According to r²SCAN+D3(BJ), a Se-for-Te substitution (site 2 of 5) in ordered PtS0.75Te1.25 (P3m1, no. 156) (1 in every 20 substituted) has a substitution energy of -0.06 eV. According to r2SCAN meta-GGA, the (10-11) surface plane of PtIr2Sc4 (R-3m, no. 166) (3.8 Å slab) has an electron work function of 2.48 eV. At the HSE06 hybrid DFT level, the neutral Zn vacancy (8-fold site) in SnZn3Au4Ca2 (P-4m2, no. 115) (pure-element reservoirs, 30-atom supercell) (remark: doubtful: it includes the strain energy of another functional's geometry) shows a defect formation energy of 0.84 eV. According to r²SCAN+rVV10, ordered WTe0.75Se2.25 (P1, no. 1) has a density of states within about 0.4 eV of the Fermi energy of 0.387 states/eV per atom and an E_mix (ref. WTe3 and WSe3, both Cmcm) of 5.448 meV atom⁻¹. At the HSE06+D3(BJ) level, the neutral Te vacancy (next to 2 Ga) in BiSb2GaTe6 (P1, no. 1) (pure-element reservoirs, 30-atom supercell) (remark: doubtful: it includes the strain energy of another functional's geometry) shows a defect formation energy of 1.41 eV. At the DFT (PBEsol) level, the (110) surface plane of TiNaCs2Br6 (Fm-3m, no. 225) (15.4 Å slab) shows a γ_surf of 0.17 J/m2. At the HSE06 hybrid DFT level, the neutral N vacancy (site 2 of 3) in In4N3As (P3m1, no. 156) (32-site supercell) shows a calculated HOMO-LUMO gap of 0.000 eV. At the DFT (PBEsol) level, Li4SO3H4 (Pm, no. 6) shows a relative permittivity εr (electronic contribution, averaged over directions) of 2.908 and an orientationally averaged refractive index in the long-wavelength limit of 1.705.